rev-vdW-DF2 predicts that Cd2Al2S2Se3 (space group P-3m1) has a calculated Eg (direct) of 0.616 eV.

HSE06+D3 predicts that SO2 (sulfur dioxide) (space group Aea2) (at a pressure of 3 GPa) has a calculated Eg (direct) of 4.915 eV and a direction-averaged hole mass mh (harmonic mean) of 1.546 m0.

HSE06 predicts that BaLaBS4 (space group C2/m) has a calculated Eg (direct) of 2.992 eV.

HSE06+D3(BJ) gives C14H4S12 (space group P-1) a calculated Eg (direct) of 2.024 eV.

HSE06 predicts that In2PAs (space group Pm) (+1% (100) biaxial strain) has a calculated Eg (direct) of 0.770 eV.

GW (G₀W₀@HSE06) gives Si3ZrO8 (space group P-42m) a calculated Eg (direct) of 6.850 eV.

DD-r²SCANH predicts that Ba3As2S8 (space group P-3m1) (+1.5% biaxial strain in the (0001) plane) has a calculated Eg (direct) of 2.854 eV and a median energy of optical transitions of 7.847 eV.

HSE06 gives LuSiO (space group R-3m) (+3.38% shear deformation between [11-20] and [1-100]) a calculated Eg (direct) of 1.652 eV, a direction-averaged hole mass mh (harmonic mean) of 0.726 m0, an E(ε) − E(0) of 4.112 meV per atom and a τ of 2.382 GPa.